DFT results

Ag1 Mg5 Sn4 (P4/mmm, tetragonal), (110) slab, 4.7 Å thick film / HSE06 hybrid DFT (remark: doubtful) / N(E) within ~0.2 eV of E_F 0.234 states/eV per atom
AlBiS2 (P2/c), (001) surface, 11.8 Å film / HSE06 hybrid DFT (remark: doubtful) / workfunction 4.51 eV
Ir1 Ta1 (Pmma, orthorhombic), (100) slab, 20.6 Å thick film / r2SCAN meta-GGA / E_surf 2.41 J/m^2
Au3 In2 Pd2 (C2/m, monoclinic), (001) slab, 13.2 Å thick film / r2SCAN meta-GGA (remark: doubtful) / N(E) within ~0.2 eV of E_F 0.307 states/eV per atom
Rb4 Sb4 Ti1 Zr1 (I222, orthorhombic) / r2SCAN meta-GGA / enthalpy of formation -0.63 eV atom⁻¹
Ag2 Cd1 S2 Se2 Si1 (Fmm2, orthorhombic), iodine replacing sulfur (I_S), on 1 of 8 sublattice sites / HSE06 hybrid DFT / theoretical largest gap near E_F 1.389 eV / theoretical energy of the lowest unoccupied state relative to the highest occupied state 0.000 eV
Ga2 Ge4 La3 (C2/m, monoclinic), (001) slab, 8.5 Å thick film / HSE06 hybrid DFT / theoretical energy band gap 0.00 eV
Ag4Al7 (C2/m) / DFT (PBEsol) / N(E) within ~0.4 eV of E_F 0.306 states/eV per atom